DFT results

Calculations on ReMoSe4 (P-6m2) with optB88-vdW (remark: doubtful: it includes the strain energy of another functional's geometry) yield a formation energy of -0.3 eV per atom. Calculations on MgHgPtGd (F-43m) (at 4.5 gigapascals) with GGA-PBE yield a density of states within about 0.2 eV of the Fermi level of 0.588 states/eV per atom, a spin polarisation near the Fermi level of -4.06 % and a largest spin moment on one atom of 6.963 μB. With GGA-PBEsol, we obtain for AgScSTe (Pmm2) a formation energy of -0.9 eV per atom. With PET-OMAD-S+D3(BJ) (machine-learned potential), we obtain for 2H-AlN a shear modulus (Hill average) of 118.8 GPa, a Young's modulus (Hill average) of 298.1 GPa, an elastic constant C11 of 383.1 GPa, an elastic constant C12 of 139.2 GPa, an elastic constant C13 of 102.2 GPa and an elastic constant C33 of 370.4 GPa. As measured, it has a shear modulus of 137 GPa (ceramic, 298 K, hot-pressed), a Young's modulus of 308 GPa (hexagonal, ceramic), a C11 of 411 GPa (wurtzite, single crystal, Brillouin scattering), a C12 of 140 GPa, a C13 of 100 GPa (wurtzite, 300 K) and a C33 of 395 GPa (wurtzite).